Calculated properties

r2SCAN run on Y2Co17C (C2/m) finished: number of electrons in occupied 4d states per Y atom = 2.3, occupied Y 4d band center relative to the Fermi level = -2.88 eV, number of electrons in occupied 3d states per Co atom = 7.7, occupied Co 3d band center relative to the Fermi level = -2.89 eV, number of electrons in occupied 2p states per C atom = 3.5, occupied C 2p band center relative to the Fermi level = -4.84 eV
r2SCAN run on Ti3NiPd3As4 (Pm) finished: number of electrons in occupied 4s states per As atom = 1.6, occupied As 4s band center relative to the Fermi level = -12.13 eV, number of electrons in occupied 4p states per As atom = 3.8, occupied As 4p band center relative to the Fermi level = -4.26 eV
r2SCAN run on ScMgAu2Si2 (P-6m2) finished: number of electrons in occupied 3d states per Sc atom = 2.1, occupied Sc 3d band center relative to the Fermi level = -2.28 eV, number of electrons in occupied 5d states per Au atom = 9.6, occupied Au 5d band center relative to the Fermi level = -5.44 eV, number of electrons in occupied 3p states per Si atom = 3.3, occupied Si 3p band center relative to the Fermi level = -3.45 eV
r2SCAN run on AuSc6Se5 (C2/m) finished: number of electrons in occupied 5d states per Au atom = 9.5, occupied Au 5d band center relative to the Fermi level = -5.53 eV, number of electrons in occupied 3d states per Sc atom = 1.9, occupied Sc 3d band center relative to the Fermi level = -2.92 eV, number of electrons in occupied 4p states per Se atom = 4.8, occupied Se 4p band center relative to the Fermi level = -4.98 eV
r2SCAN+U run on Cs3Ba2PuO6 (C2/m) finished: number of electrons in occupied 5f states per Pu atom = 4.6, Pu 5f-band center vs. VBM (occupied states) = -1.57 eV, number of electrons in occupied 2p states per O atom = 5.1, O 2p-band center vs. VBM (occupied states) = -1.78 eV
r2SCAN run on BaMnN2 (Cmce) finished: number of electrons in occupied 5p states per Ba atom = 5.9, occupied Ba 5p band center relative to the Fermi level = -13.67 eV, number of electrons in occupied 3d states per Mn atom = 5.2, occupied Mn 3d band center relative to the Fermi level = -3.92 eV, number of electrons in occupied 2p states per N atom = 4.3, occupied N 2p band center relative to the Fermi level = -4.20 eV
r2SCAN run on CaYPt (C2/m) finished: number of electrons in occupied 4d states per Y atom = 2.1, occupied Y 4d band center relative to the Fermi level = -2.15 eV, number of electrons in occupied 5d states per Pt atom = 9.2, occupied Pt 5d band center relative to the Fermi level = -3.54 eV
r2SCAN+rVV10 run on K2SrZrSe4 (P2/m) finished: number of electrons in occupied 3p states per K atom = 6.0, K 3p-band center vs. VBM (occupied states) = -13.54 eV, number of electrons in occupied 4d states per Zr atom = 2.5, number of electrons in occupied 4p states per Se atom = 5.1, Se 4p-band center vs. VBM (occupied states) = -1.81 eV
r2SCAN run on CoNiP (F-43m) finished: number of electrons in occupied 3d states per Co atom = 7.9, occupied Co 3d band center relative to the Fermi level = -2.29 eV, number of electrons in occupied 3d states per Ni atom = 8.8, occupied Ni 3d band center relative to the Fermi level = -2.80 eV, number of electrons in occupied 3p states per P atom = 3.8, occupied P 3p band center relative to the Fermi level = -5.89 eV
r2SCAN run on Li4Ga3Si3O12Cl sodalite finished: number of electrons in occupied 2p states per O atom = 5.1, O 2p-band center vs. VBM (occupied states) = -2.03 eV, number of electrons in occupied 3p states per Cl atom = 5.7, Cl 3p-band center vs. VBM (occupied states) = -0.11 eV
r2SCAN run on CuReF6 (P-1) finished: number of electrons in occupied 3d states per Cu atom = 9.3, Cu 3d-band center vs. VBM (occupied states) = -2.09 eV, number of electrons in occupied 5d states per Re atom = 4.3, Re 5d-band center vs. VBM (occupied states) = -3.82 eV, number of electrons in occupied 2p states per F atom = 5.6, F 2p-band center vs. VBM (occupied states) = -5.53 eV
r2SCAN run on BaRhZn2Ga (P4/mmm) finished: number of electrons in occupied 4s states per Ga atom = 1.5, occupied Ga 4s band center relative to the Fermi level = -6.31 eV, number of electrons in occupied 4p states per Ga atom = 2.7, occupied Ga 4p band center relative to the Fermi level = -2.45 eV